Computed values

| compound | space group | case | functional | remark | transverse orbital magnetoresistance Δρ/ρ (averaged over three axes, with field times mean free path at 100 T nm) [%] | transverse orbital magnetoresistance Δρ/ρ (averaged over three axes, with field times mean free path at 1000 T nm) [%] | longitudinal orbital magnetoresistance Δρ/ρ (averaged over three axes, with field times mean free path at 100 T nm) [%] | longitudinal orbital magnetoresistance Δρ/ρ (averaged over three axes, with field times mean free path at 1000 T nm) [%] |
|---|---|---|---|---|---|---|---|---|
| BaCuSn2 | Cmcm | r2SCAN structure, axes c < a < b | r2SCAN + SOC + Boltzmann transport with a constant mean free path | not checked against measurements | 3.2 | 82 | 1.3 | 17 |
| LiRuSn4 | I4/mcm | structure optimized with r2SCAN | HSE06 + Boltzmann transport with a constant mean free path | not checked against measurements | 2.3 | 62 | 0.92 | 21 |
| CaIr2Ge2 | I4/mmm | r2SCAN structure | r2SCAN + SOC + Boltzmann transport with a constant mean free path | not checked against measurements | 0.39 | 16 | 0.14 | 7.3 |
| eta-TiNi3 | P63/mmc | structure optimized with r2SCAN | LAK + Boltzmann transport with a constant mean free path | not checked against measurements | 0.92 | 51 | 0.12 | 2.9 |
| NbGe2 | P6222 | r2SCAN structure | r2SCAN + SOC + Boltzmann transport with a constant mean free path | not checked against measurements | 1.3 | 40 | 0.63 | 18 |
| LuZn3 | Pnma | r2SCAN structure, axes b < a < c | r2SCAN + Boltzmann transport with a constant mean free path | not checked against measurements | 2.8 | 55 | 0.89 | 15 |
| LiPd2Sn | Fm-3m | structure optimized with r2SCAN | LAK + Boltzmann transport with a constant mean free path | not checked against measurements; the lattice has imaginary phonons at 295 K in one or more functionals | 0.76 | 21 | 0.13 | 4.3 |
| Ni3Sn4 | C2/m | relaxed using the r2SCAN functional, b the shortest axis and a the longest | LAK + Boltzmann transport with a constant mean free path | not checked against measurements | 1.5 | 42 | 0.76 | 21 |